Calculated properties

DFT-LDA run on SiCl₃ [R3̄], 2 GPa finished: wavenumber of the lowest-lying optical phonon at the Brillouin zone centre (negative if imaginary) = 55.97 cm^-1